## InGaZnO4 (amorphous), reaction Zn-O + NH3 → Zn-NH2 + H-O of one molecule with one Zn-O bond, at one 1.97 Å bond picked for a low transition state, with the attacked Zn bonded to 5 O, and the leaving O to 2 Zn, 1 Ga and 1 In at angles of 91°, 104° and 148° to the bond, at the transition state
r2SCAN+rVV10 results
remark: a learned potential made the glass; other bonds change too; the attacked bond doesn't fully break; a higher saddle may lie on the way
partial charge of the attacked zinc from Bader analysis: 1.30 e
atoms-in-molecules (AIM) net charge of the leaving oxygen: -1.29 e
QTAIM charge of the molecule's N atom: -1.35 e
partial charge (Bader) on the transferred H: 0.59 e

## Zn2SiO4 (amorphous), reaction Zn-O + HF → Zn-F + H-O of one molecule with one Zn-O bond, at one 2.03 Å bond picked for a low product, with the attacked Zn bonded to 4 O, and the leaving O to 1 Si and 2 Zn at angles of 91° and 139° to the bond, before the molecule comes
r2SCAN+rVV10 results
remark: a learned potential made the glass
partial charge of the attacked zinc from Bader analysis: 1.34 e
atoms-in-molecules (AIM) net charge of the leaving oxygen: -1.46 e